DFT results

| crystal | space group | system | method | remark | result |
|---|---|---|---|---|---|
| monoclinic Cr3Se4 | - | (001) surface plane, t_film = 11.4 Å | PBE | - | mean distance to the closest neighbouring atom 2.465 Å; distance between the top and bottom atomic planes of the slab 10.61 Å; shortest interatomic distance 2.362 Å |
| tetragonal In5P3Bi2 | #119 | (100) surface plane, t_film = 8.8 Å | PBEsol | - | mean distance to the closest neighbouring atom 2.611 Å; distance between the top and bottom atomic planes of the slab 8.233 Å; shortest interatomic distance 2.515 Å |
| rutile HfO2 | P42/mnm | (001) surface, 19.4 Å film | PBE | - | mean distance to the closest neighbouring atom 2.030 Å; distance between the top and bottom atomic planes of the slab 17.85 Å; shortest interatomic distance 1.940 Å |
| orthorhombic Nb2CTe | #44 | (100) surface plane, t_film = 9.6 Å | PBE | - | mean distance to the closest neighbouring atom 2.315 Å; distance between the top and bottom atomic planes of the slab 9.169 Å; shortest interatomic distance 1.981 Å |
| C14 YMg2 | - | (10-10) surface plane, t_film = 5.2 Å | PBEsol | - | mean distance to the closest neighbouring atom 3.059 Å; distance between the top and bottom atomic planes of the slab 3.753 Å; shortest interatomic distance 2.884 Å |
| orthorhombic NiPdGe2 | #31 | (010) surface plane, t_film = 11.2 Å | PBEsol | - | mean distance to the closest neighbouring atom 2.408 Å; distance between the top and bottom atomic planes of the slab 10.13 Å; shortest interatomic distance 2.356 Å |
| vaesite (NiS2) | - | (110) surface plane, t_film = 5.9 Å | PBEsol | - | mean distance to the closest neighbouring atom 2.110 Å; distance between the top and bottom atomic planes of the slab 5.625 Å; shortest interatomic distance 2.058 Å |
| orthorhombic ReMo2 | #69 | (001) surface plane, t_film = 19.9 Å | PBEsol | - | mean distance to the closest neighbouring atom 2.658 Å; distance between the top and bottom atomic planes of the slab 17.48 Å; shortest interatomic distance 2.614 Å |
| orthorhombic AlGa2Sb3 | #44 | (100) surface plane, t_film = 6.6 Å | PBE | - | mean distance to the closest neighbouring atom 2.687 Å; distance between the top and bottom atomic planes of the slab 4.931 Å; shortest interatomic distance 2.674 Å |
| ScCl3 | R-3 | sheet, 1 layer | r²SCAN+D3(BJ) | - | mean distance to the closest neighbouring atom 2.492 Å; vertical height h between the lowest and highest atoms 2.841 Å; cell length a 6.365 Å |
| GeSb2S2Te2 | R3m | sheet, 1 layer | rev-vdW-DF2 | - | mean distance to the closest neighbouring atom 2.827 Å; vertical height h between the lowest and highest atoms 10.19 Å; cell length a 4.060 Å |
| hexagonal ordered AlSe0.5S0.5 | #186 | two-dimensional structure, 3 monolayers | PBE+D3(BJ) | - | mean distance to the closest neighbouring atom 2.385 Å; vertical height h between the lowest and highest atoms 20.88 Å; average interlayer spacing 8.028 Å |
| orthorhombic Co2MoTa3 | #42 | (110) surface plane, t_film = 8.5 Å | PBEsol | - | mean distance to the closest neighbouring atom 2.481 Å; distance between the top and bottom atomic planes of the slab 7.196 Å; shortest interatomic distance 2.392 Å |
| orthorhombic ordered Zr0.5Ti0.5O2 | #51 | (100) surface plane, t_film = 7.8 Å | r2SCAN | - | mean distance to the closest neighbouring atom 1.924 Å; distance between the top and bottom atomic planes of the slab 6.479 Å; shortest interatomic distance 1.787 Å |
| orthorhombic NiPdSi2 | #31 | (100) surface plane, t_film = 5.1 Å | PBEsol | - | mean distance to the closest neighbouring atom 2.278 Å; distance between the top and bottom atomic planes of the slab 3.413 Å; shortest interatomic distance 2.225 Å |
| orthorhombic PdS2 | #61 | (010) surface plane, t_film = 5.6 Å | PBEsol | - | mean distance to the closest neighbouring atom 2.157 Å; distance between the top and bottom atomic planes of the slab 4.249 Å; shortest interatomic distance 2.099 Å |
| orthorhombic NbAlO4 | #65 | (010) surface plane, t_film = 9.7 Å | LDA | - | mean distance to the closest neighbouring atom 1.889 Å; distance between the top and bottom atomic planes of the slab 8.968 Å; shortest interatomic distance 1.830 Å |
| Hf2TiC3 | Cmmm | (010) surface, 13.5 Å film | PBEsol | - | mean distance to the closest neighbouring atom 2.207 Å; distance between the top and bottom atomic planes of the slab 11.34 Å; shortest interatomic distance 2.097 Å |
| SnHfO3 | R-3 | sheet, 2 layers | rev-vdW-DF2 | - | mean distance to the closest neighbouring atom 2.102 Å; vertical height h between the lowest and highest atoms 11.31 Å; average interlayer spacing 6.887 Å |
| hexagonal ordered KCd0.5Zn0.5Bi | #187 | (11-20) surface plane, t_film = 4.8 Å | PBEsol | - | mean distance to the closest neighbouring atom 2.876 Å; distance between the top and bottom atomic planes of the slab 3.230 Å; shortest interatomic distance 2.576 Å |
| tetragonal NiCuSrAs2 | #119 | (100) surface plane, t_film = 6.2 Å | PBEsol | - | mean distance to the closest neighbouring atom 2.495 Å; distance between the top and bottom atomic planes of the slab 4.510 Å; shortest interatomic distance 2.297 Å |
| monoclinic WTaGe2Si2 | #12 | (100) surface plane, t_film = 16.4 Å | PBE | - | mean distance to the closest neighbouring atom 2.658 Å; distance between the top and bottom atomic planes of the slab 15.11 Å; shortest interatomic distance 2.555 Å |
| 4H-Ag | P63/mmc | (0001) surface, 7.1 Å film | PBEsol | - | mean distance to the closest neighbouring atom 2.852 Å; distance between the top and bottom atomic planes of the slab 4.667 Å; shortest interatomic distance 2.852 Å |
| monoclinic ordered Ge0.5Si0.5O2 | #4 | (001) surface plane, t_film = 21.1 Å | PBEsol | - | mean distance to the closest neighbouring atom 1.653 Å; distance between the top and bottom atomic planes of the slab 20.74 Å; shortest interatomic distance 1.619 Å |
| orthorhombic NiCoFe2B2 | #42 | (110) surface plane, t_film = 7.1 Å | PBEsol | - | mean distance to the closest neighbouring atom 2.024 Å; distance between the top and bottom atomic planes of the slab 6.331 Å; shortest interatomic distance 1.925 Å |
| tetragonal ordered GaSb0.5As0.5 | #99 | two-dimensional structure, 2 monolayers | PBE+D3(BJ) | - | mean distance to the closest neighbouring atom 2.656 Å; vertical height h between the lowest and highest atoms 8.157 Å; average interlayer spacing 4.835 Å |
| β-AlNi | - | (110) surface plane, t_film = 4.0 Å | PBEsol | - | mean distance to the closest neighbouring atom 2.454 Å; distance between the top and bottom atomic planes of the slab 2.198 Å; shortest interatomic distance 2.454 Å |
| orthorhombic RuC2 | #59 | (100) surface plane, t_film = 5.1 Å | r2SCAN | - | mean distance to the closest neighbouring atom 1.620 Å; shortest interatomic distance 1.334 Å |
| rhombohedral CdCl2 | #166 | two-dimensional structure, 4 monolayers | r²SCAN+D3(BJ) | - | mean distance to the closest neighbouring atom 2.643 Å; vertical height h between the lowest and highest atoms 20.50 Å; average interlayer spacing 5.870 Å |
| monoclinic NiFeP4 | #10 | (110) surface plane, t_film = 10.0 Å | PBEsol | doubtful | mean distance to the closest neighbouring atom 2.166 Å; distance between the top and bottom atomic planes of the slab 8.058 Å; shortest interatomic distance 2.090 Å |
| orthorhombic Zn2CaSi2 | #44 | (100) surface plane, t_film = 6.1 Å | PBE | - | mean distance to the closest neighbouring atom 2.611 Å; distance between the top and bottom atomic planes of the slab 4.519 Å; shortest interatomic distance 2.407 Å |
| rhombohedral ordered Ca0.5Ba0.5S | #166 | (11-20) surface plane, t_film = 6.3 Å | PBEsol | - | mean distance to the closest neighbouring atom 2.847 Å; distance between the top and bottom atomic planes of the slab 4.436 Å; shortest interatomic distance 2.756 Å |